Calculated properties

| formula | symmetry | system | method | remark | surface energy σ [J m⁻²] |
|---|---|---|---|---|---|
| (110) IrNi4Zn5 surface | P4/mmm | 4.1 Å thick film | DFT-PBEsol | - | 1.71 |
| (10-10) cadmium cyanamide surface | R-3m | 5.1 Å thick film | r2SCAN+D3(BJ) | - | 1.21 |
| (001) Fe4Co3 surface | I4/mmm | 9.8 Å thick film | optPBE-vdW | doubtful: it includes the strain energy of another functional's geometry | 2.67 |
| (010) Ca3Ag2Ge4 surface | C2/m | 4.4 Å thick film | BEEF-vdW | doubtful: it includes the strain energy of another functional's geometry | 0.75 |
| (11-20) Nb4GaC2P surface | P-6m2 | 8.0 Å thick film | PET-OMAD-S (machine-learned potential) | - | 2.54 |
| (100) Pb3SnSe4 surface | I4/mmm | 6.1 Å thick film | BEEF-vdW | doubtful: it includes the strain energy of another functional's geometry | 0.18 |
| (110) Rh2PdZn3 surface | P4/mmm | 8.4 Å thick film | DFT-HSE06 | doubtful: it includes the strain energy of another functional's geometry | 1.68 |
| (100) BaRh2Zn2 surface | I4/mmm | 6.7 Å thick film | vdW-DF3-opt2 | doubtful: it includes the strain energy of another functional's geometry | 1.17 |
| (110) Mg3Sc4Al surface | P4/mmm | 12.3 Å thick film | vdW-DF2 | doubtful: it includes the strain energy of another functional's geometry | 1.02 |
| (101) TaAl surface | I4_1/amd | 10.7 Å thick film | optB88-vdW | doubtful: it includes the strain energy of another functional's geometry | 2.06 |
| (100) CaPdAuGa2 surface | P4/nmm | 8.4 Å thick film | DFT-PBEsol | - | 1.10 |
| (101) Nb2Co surface | I4/mcm | 3.8 Å thick film | PET-OMat-S (machine-learned potential) | - | 2.36 |
| (11-20) NiCu3Al surface | R3m | 5.2 Å thick film | DFT-r2SCAN | doubtful: it includes the strain energy of another functional's geometry | 1.65 |
| (001) YPdAl surface | Pnma | 11.5 Å thick film | DFT-r2SCAN | - | 1.53 |
| (010) SrCuInSe3 surface | P2_1/m | 6.1 Å thick film | DFT-PBEsol | - | 0.58 |
| (11-20) Sn3Ge4C surface | P3m1 | 8.1 Å thick film | r2SCAN+rVV10 | - | 0.79 |
| (11-20) K2PdNiH6 surface | P-3m1 | 11.2 Å thick film | PET-OMat-S (machine-learned potential) | - | 0.29 |
| Cd2HgZn2Se5 | R3m | (11-20) surface, 6.3 Å film | r2SCAN+D4 | doubtful: it includes the strain energy of another functional's geometry | 0.42 |
| (001) hafnium dodecaboride surface | Fm-3m | 3.7 Å thick film | r2SCAN+rVV10 | doubtful: it includes the strain energy of another functional's geometry | 4.07 |
| rhodium(III) oxide(II) | - | (010) facet, 5.2 Å thick film | DFT-r2SCAN | - | 1.93 |
| (010) Sr2UCu2S5 surface | C2/m | 7.8 Å thick film | DFT-HSE06 | doubtful: it includes the strain energy of another functional's geometry | 0.79 |
| (010) V3Al surface | Cmmm | 8.5 Å thick film | DFT (LDA) | doubtful: it includes the strain energy of another functional's geometry | 2.12 |
| NbWSi2C4 | P3m1 | (11-20) surface, 6.3 Å film | DFT-PBEsol | - | 2.08 |
| (11-20) AgSn2Sb surface | R-3m | 4.2 Å thick film | DFT-HSE06 | doubtful: it includes the strain energy of another functional's geometry | 0.36 |